Calculated properties

| formula | system | method | remark | result |
|---|---|---|---|---|
| gaseous TaCl5(NCMe) | name: (acetonitrile)pentachlorotantalum | r2SCAN-D4//ωB97X-D3(BJ) | not checked against measurements | vertical ionization energy 9.53 eV; adiabatic ionization energy 9.18 eV; vertical electron affinity 1.65 eV; adiabatic electron affinity 1.98 eV; anion vertical detachment energy 2.22 eV |
| dimerized Si(100)-(2×1) surface saturated with one H atom per dimer atom | MoO2Cl2 adsorbed on a full inhibitor layer of butylphosphonic acid (bound by BuPO3H2 + H* → PC4H10O3* + H2; 5.1 per nm²), in-plane cell area 1.18 nm² | transition-state theory on optB88-vdW//r2SCAN+rVV10 | not checked against measurements; with estimated vibrations | log10 of the rate constant of molecular desorption in s⁻¹ (250 °C) 12.4 |
| Si₄O₅N₂ on (001) silicon | Si atom (bonded to 2 O at 1.63 to 1.64 Å, 1 N at 1.72 Å and 1 Si at 2.52 Å; 1.4 Å from the defect's centre; 3.7 Å into the amorphous Si4O5N2 from the interface) at an O vacancy (charge 0; 4.8 Å into the amorphous Si4O5N2 from the interface) in a stack | PBEsol ΔSCF on HSE06 geometries | atoms' shifts narrowly missed their lab check; one small model of the interface; the frozen core made Si's shifts 12% too large in test molecules; includes this model's interface dipole | core-level Si 2p binding-energy shift (relative to the mean line inside the Si without the defect) 2.70 eV; initial-state part of the Si 2p shift (relative to the mean line inside the Si without the defect) 1.25 eV; final-state (screening) part of the Si 2p shift (relative to the mean line inside the Si without the defect) 1.45 eV |
| amorphous InGaZnO4 (cooled at 3 K/ps) | O atom (bonded to 2 In, 1 Ga and 1 Zn; 3.74 Å from the defect) at an O vacancy (charge +2; the missing O was bonded to 2 In, 1 Ga and 1 Zn; nearest metals In at 2.3 Å, Zn at 2.4 Å, In at 2.4 Å, Ga at 2.7 Å and Zn at 3.2 Å) | HSE06 on r2SCAN geometries | such values missed their lab check; a learned potential made the glass | quadrupole coupling C_Q of ¹⁷O 4.18 MHz |